r2SCAN predicts that LaScGe (I4/mmm, No. 139) has an average surface energy of the equilibrium crystal shape of 0.91 J m⁻², a Wulff area fraction of the main facet family of 44 %, a flatness of the crystal's equilibrium form of 1.61, an elongation of the Wulff polyhedron of 1, a particle sphericity from the Wulff construction of 0.88 and a formation energy ΔEf for a 5 nm crystallite of -0.630 eV atom⁻¹. r2SCAN+rVV10 gives Sc2Se2S (Fddd, No. 70) an average surface energy of the equilibrium crystal shape of 0.66 J m⁻², a Wulff area fraction of the main facet family of 40 %, a flatness of the crystal's equilibrium form of 1.11, an elongation of the Wulff polyhedron of 1.05, a particle sphericity from the Wulff construction of 0.87 and a formation energy ΔEf for a 5 nm crystallite of -1.922 eV atom⁻¹. r2SCAN predicts that LiTa6Nb12C15S6 (P31m, No. 157) has an average surface energy of the equilibrium crystal shape of 0.63 J m⁻², a Wulff area fraction of the main facet family of 78 %, a flatness of the crystal's equilibrium form of 6.94, an elongation of the Wulff polyhedron of 1, a particle sphericity from the Wulff construction of 0.53 and a formation energy ΔEf for a 5 nm crystallite of -0.729 eV atom⁻¹. r2SCAN gives Mn6Sn2C3 (P4_2/m, No. 84) an average surface energy of the equilibrium crystal shape of 1.11 J m⁻², a Wulff area fraction of the main facet family of 48 %, a flatness of the crystal's equilibrium form of 1, an elongation of the Wulff polyhedron of 1.31, a particle sphericity from the Wulff construction of 0.91 and a formation energy ΔEf for a 5 nm crystallite of 0.121 eV atom⁻¹. r2SCAN+rVV10 predicts that hexagonal Ge2Sb2Te5 (P-3m1) has an average surface energy of the equilibrium crystal shape of 0.27 J m⁻², a Wulff area fraction of the main facet family of 50 %, a flatness of the crystal's equilibrium form of 2.12, an elongation of the Wulff polyhedron of 1, a particle sphericity from the Wulff construction of 0.82 and a formation energy ΔEf for a 5 nm crystallite of -0.010 eV atom⁻¹. r2SCAN predicts that LaY5HgN6 (P4/nmm, No. 129) has an average surface energy of the equilibrium crystal shape of 0.49 J m⁻², a Wulff area fraction of the main facet family of 62 %, a flatness of the crystal's equilibrium form of 3.25, an elongation of the Wulff polyhedron of 1, a particle sphericity from the Wulff construction of 0.68 and a formation energy ΔEf for a 5 nm crystallite of -1.626 eV atom⁻¹. r2SCAN predicts that SrNb3O6 (P6_322, No. 182) (remark: with most of the surface rearranged) has an average surface energy of the equilibrium crystal shape of 1.27 J m⁻², a flatness of the crystal's equilibrium form of 1.22, an elongation of the Wulff polyhedron of 1, a particle sphericity from the Wulff construction of 0.94 and a formation energy ΔEf for a 5 nm crystallite of -2.721 eV atom⁻¹. r2SCAN predicts that Zn14InGa3O20 (P2/m, No. 10) has an average surface energy of the equilibrium crystal shape of 0.61 J m⁻², a Wulff area fraction of the main facet family of 63 %, a flatness of the crystal's equilibrium form of 3.06, an elongation of the Wulff polyhedron of 1.02, a particle sphericity from the Wulff construction of 0.71 and a formation energy ΔEf for a 5 nm crystallite of -1.660 eV atom⁻¹. r2SCAN+rVV10 predicts that NaSrRu3As3 (P4/nmm, No. 129) has an average surface energy of the equilibrium crystal shape of 0.82 J m⁻², a Wulff area fraction of the main facet family of 62 %, a flatness of the crystal's equilibrium form of 3.52, an elongation of the Wulff polyhedron of 1, a particle sphericity from the Wulff construction of 0.72 and a formation energy ΔEf for a 5 nm crystallite of -0.486 eV atom⁻¹. r2SCAN gives V13In2 (P4/mmm, No. 123) an average surface energy of the equilibrium crystal shape of 1.23 J m⁻², a Wulff area fraction of the main facet family of 59 % and an elongation of the Wulff polyhedron of 1. r2SCAN+rVV10 predicts that Cu2S (P43212) has an average surface energy of the equilibrium crystal shape of 0.60 J m⁻², a Wulff area fraction of the main facet family of 85 %, a flatness of the crystal's equilibrium form of 1.03, an elongation of the Wulff polyhedron of 1, a particle sphericity from the Wulff construction of 0.90 and a formation energy ΔEf for a 5 nm crystallite of -0.133 eV atom⁻¹. r2SCAN+rVV10 gives Ca4LaCu4O8Cl2 (I4/mmm, No. 139) an average surface energy of the equilibrium crystal shape of 0.59 J m⁻², a Wulff area fraction of the main facet family of 65 % and an elongation of the Wulff polyhedron of 1. r2SCAN+rVV10 predicts that CuZn2AlP8 (P21/c) has an average surface energy of the equilibrium crystal shape of 0.89 J m⁻², a Wulff area fraction of the main facet family of 42 %, a flatness of the crystal's equilibrium form of 1.1, an elongation of the Wulff polyhedron of 1.01, a particle sphericity from the Wulff construction of 0.91 and a formation energy ΔEf for a 5 nm crystallite of -0.160 eV atom⁻¹. r2SCAN predicts that In3Zr9N10 (P-3m1) has an average surface energy of the equilibrium crystal shape of 0.66 J m⁻², a Wulff area fraction of the main facet family of 74 %, a flatness of the crystal's equilibrium form of 5.33, an elongation of the Wulff polyhedron of 1, a particle sphericity from the Wulff construction of 0.58 and a formation energy ΔEf for a 5 nm crystallite of -1.482 eV atom⁻¹. r2SCAN+rVV10 predicts that CsAuTeS2 (C2/m, No. 12) has an average surface energy of the equilibrium crystal shape of 0.23 J m⁻², a Wulff area fraction of the main facet family of 48 %, a flatness of the crystal's equilibrium form of 1.09, an elongation of the Wulff polyhedron of 1.17, a particle sphericity from the Wulff construction of 0.89 and a formation energy ΔEf for a 5 nm crystallite of -0.512 eV atom⁻¹. r2SCAN+rVV10 predicts that CsNiGe2Te6 (P312, No. 149) has an average surface energy of the equilibrium crystal shape of 0.25 J m⁻², a Wulff area fraction of the main facet family of 39 %, a flatness of the crystal's equilibrium form of 1.25, an elongation of the Wulff polyhedron of 1, a particle sphericity from the Wulff construction of 0.92 and a formation energy ΔEf for a 5 nm crystallite of -0.170 eV atom⁻¹. r2SCAN+rVV10 predicts that In2W2N3 (P-6m2, No. 187) has an average surface energy of the equilibrium crystal shape of 1.11 J m⁻², a Wulff area fraction of the main facet family of 55 %, a flatness of the crystal's equilibrium form of 2.8, an elongation of the Wulff polyhedron of 1, a particle sphericity from the Wulff construction of 0.77 and a formation energy ΔEf for a 5 nm crystallite of -0.280 eV atom⁻¹. r2SCAN+rVV10 predicts that Sb3AsTe2 (P-3m1) has an average surface energy of the equilibrium crystal shape of 0.35 J m⁻², a Wulff area fraction of the main facet family of 42 %, a flatness of the crystal's equilibrium form of 2, an elongation of the Wulff polyhedron of 1, a particle sphericity from the Wulff construction of 0.86 and a formation energy ΔEf for a 5 nm crystallite of 0.043 eV atom⁻¹. r2SCAN gives YZrN2 (R-3m) an average surface energy of the equilibrium crystal shape of 1.35 J m⁻², a Wulff area fraction of the main facet family of 100 %, a flatness of the crystal's equilibrium form of 1, an elongation of the Wulff polyhedron of 1.01, a particle sphericity from the Wulff construction of 0.81 and a formation energy ΔEf for a 5 nm crystallite of -1.809 eV atom⁻¹. r2SCAN+rVV10 predicts that ZrS2 (C2/m, No. 12) (remark: with most of the surface rearranged) has an average surface energy of the equilibrium crystal shape of 0.37 J m⁻², a Wulff area fraction of the main facet family of 63 %, a flatness of the crystal's equilibrium form of 3.15, an elongation of the Wulff polyhedron of 1.12, a particle sphericity from the Wulff construction of 0.69 and a formation energy ΔEf for a 5 nm crystallite of -1.669 eV atom⁻¹. r2SCAN+rVV10 gives Sc7PbB12Bi (P3m1, No. 156) an average surface energy of the equilibrium crystal shape of 0.73 J m⁻², a Wulff area fraction of the main facet family of 79 %, a flatness of the crystal's equilibrium form of 7.69, an elongation of the Wulff polyhedron of 1 and a formation energy ΔEf for a 5 nm crystallite of -0.666 eV atom⁻¹. r2SCAN gives La3Y3O8(NO3)2 (P-1, No. 2) an average surface energy of the equilibrium crystal shape of 0.33 J m⁻², a Wulff area fraction of the main facet family of 38 %, a flatness of the crystal's equilibrium form of 1.26, an elongation of the Wulff polyhedron of 1.85, a particle sphericity from the Wulff construction of 0.78 and a formation energy ΔEf for a 5 nm crystallite of -2.602 eV atom⁻¹. r2SCAN gives NaWO3 (R-3c, No. 167) an average surface energy of the equilibrium crystal shape of 1.25 J m⁻², a Wulff area fraction of the main facet family of 45 %, a flatness of the crystal's equilibrium form of 1, an elongation of the Wulff polyhedron of 1, a particle sphericity from the Wulff construction of 0.93 and a formation energy ΔEf for a 5 nm crystallite of -2.175 eV atom⁻¹. r2SCAN+rVV10 gives RbBi2 (P6_3/mmc, No. 194) an average surface energy of the equilibrium crystal shape of 0.33 J m⁻², a Wulff area fraction of the main facet family of 44 %, a flatness of the crystal's equilibrium form of 1.06, an elongation of the Wulff polyhedron of 1, a particle sphericity from the Wulff construction of 0.97 and a formation energy ΔEf for a 5 nm crystallite of -0.254 eV atom⁻¹.